Relaxed structures from a DFT study of Al on Si's site next to S on O's site in SiO2 (P3221)

They can include metastable forms, forms that only their symmetry keeps from distorting, and reference structures, such as a clean host or a free molecule. Many lattices were held, and may come from another functional. Learned potentials proposed many of the starting structures, and made any amorphous part.

A supercell with the defect (1 Al, 95 O, 1 S and 47 Si atoms, net moment 1 μB), relaxed in HSE06:
144
Lattice="-12.2981 4.2602 0 -2.4596 -12.7805 0 7.3788 4.2602 10.8321" pbc="T T T"
Si -13.426 -6.241 0.043
Si -11.033 -1.997 0.042
Si -8.559 2.247 0.024
O -4.642 -10.27 0.615
O -4.636 -1.799 0.639
O -12.021 2.607 0.601
O -11.981 -6.043 0.73
O -7.13 -5.986 0.723
O -2.188 -5.94 0.657
O -9.579 -1.768 0.696
O -7.119 2.464 0.7
O -9.544 -7.005 0.972
O -4.644 -6.725 1.141
O -7.095 -2.538 1.134
O -2.165 -2.469 1.138
O -4.635 1.78 1.124
O -2.18 -10.978 1.167
O -12.049 -2.481 1.204
O -9.6 1.767 1.157
Si -10.928 -6.73 1.733
Si -3.65 -10.761 1.786
Si -6.078 -6.501 1.831
Si -1.217 -6.465 1.832
Si -8.523 -2.261 1.805
Si -3.613 -2.255 1.803
Si -11.066 2.024 1.764
Si -6.068 1.987 1.823
O 0.621 -3.614 2.313
O -11.535 -8.072 2.368
O -1.786 -7.849 2.432
O -9.035 -3.655 2.449
O -1.694 0.637 2.439
O -6.571 -7.895 2.465
O -4.11 -3.637 2.465
O -6.536 0.595 2.486
O -3.619 -9.64 2.947
O -10.615 -5.727 2.953
O -5.979 -5.396 3
O -1.13 -5.374 3.017
O -8.418 -1.163 2.973
O 1.311 -1.191 2.995
O -3.554 -1.124 2.951
O -5.973 3.112 2.978
Si -7.497 -8.529 3.623
Si -2.674 -8.517 3.602
Si -9.856 -4.461 3.552
Si -5.031 -4.259 3.636
Si -0.228 -4.149 3.583
Si -7.484 -0.028 3.637
Si -2.633 0.025 3.602
Si -10.002 4.192 3.589
S 0.814 -7.51 4.159
O -1.213 -3 4.158
O -8.424 1.122 4.248
O 1.408 1.122 4.213
O -3.583 1.165 4.226
O -8.431 -7.388 4.273
O -3.583 -7.4 4.312
O -5.968 -3.126 4.286
O -1.715 -9.188 4.718
O -8.964 -4.881 4.809
O -4.097 -4.884 4.792
O 0.764 -4.564 4.752
O -6.572 -0.646 4.811
O -1.716 -0.548 4.803
O -9.05 3.609 4.75
O -4.111 3.65 4.796
Si -1.187 -1.955 5.388
Si -8.523 2.237 5.405
Si 1.287 2.228 5.379
Si -3.617 2.25 5.419
Si -8.497 -6.296 5.455
Si -3.59 -6.26 5.455
Si -6.024 -2.015 5.457
Al 1.362 -5.841 5.686
O 0.29 -1.753 6.004
O 2.744 2.517 6.013
O -7.057 -6.062 6.112
O -2.122 -6.043 6.068
O -4.554 -1.74 6.055
O -9.299 -1.603 6.091
O -7.083 2.496 6.076
O -2.158 2.451 6.063
O 2.753 -2.514 6.548
O -4.581 -6.728 6.639
O -2.128 -2.48 6.591
O 0.298 1.727 6.551
O -4.621 1.759 6.579
O -7.1 6.013 6.566
O -6.947 -2.541 6.67
O 0.344 -6.609 6.821
Si 1.286 -2.28 7.159
Si -3.582 -2.243 7.239
Si -6.07 2.009 7.233
Si -1.146 1.982 7.226
Si 3.736 2.017 7.191
Si -6.039 -6.514 7.278
Si -1.162 -6.468 7.304
Si -8.425 -2.239 7.258
O 0.795 -3.704 7.756
O -9.052 -3.619 7.827
O 3.195 0.64 7.822
O -1.689 -7.861 7.919
O -4.114 -3.618 7.887
O -6.573 0.634 7.897
O -1.654 0.626 7.931
O -4.079 4.883 7.927
O 1.359 -1.174 8.338
O 3.812 3.15 8.331
O -5.998 -5.369 8.411
O -1.222 -5.311 8.443
O -3.528 -1.129 8.407
O -5.992 3.146 8.374
O -1.072 3.124 8.36
O 3.961 -5.473 8.509
Si 2.29 -8.486 8.972
Si -5.047 -4.238 9.048
Si -0.145 -4.235 8.969
Si 2.282 -0.017 8.978
Si -5.062 4.273 9.049
Si -0.162 4.259 9.046
Si -7.457 -0.003 9.086
Si -2.617 0.016 9.074
O -0.947 -2.967 9.533
O 1.353 -7.36 9.636
O 1.349 1.113 9.648
O -5.964 -3.096 9.714
O 3.873 -3.14 9.711
O -3.569 1.151 9.707
O -6.001 5.425 9.663
O -1.116 5.369 9.714
O 0.771 -4.859 10.142
O 3.232 -0.632 10.125
O 5.66 3.662 10.144
O -4.111 -4.884 10.194
O -6.482 -0.564 10.245
O -4.165 3.641 10.229
O 0.77 3.614 10.194
O -1.729 -0.599 10.277
Si 1.285 -6.243 10.793
Si -1.141 -2.004 10.798
Si 3.756 -1.982 10.823
Si 1.296 2.228 10.815
Si 6.204 2.304 10.803
